Compound, Case, Theory, Remark, Energy of the adsorbed products relative to the separated reactants [eV], Energy of the separated products relative to the separated reactants [eV], Reaction energy for desorption of the gaseous product [eV]
"amorphous HfO2 at an OH density of 6.7 per nm² with adsorbed Ru(chd)(CO)2*, formed by loss of CO from Ru(chd)(CO)3", "reaction Ru(chd)(CO)2* + H2 → RuH(CO)2(chd·H)* (and then RuC8H10O2 leaves to the gas), 1.19 nm² surface unit cell", ωB97M-V//r2SCAN+rVV10, not checked against measurements; one patch of a glass that a learned potential made, -0.37, 0.73, 1.10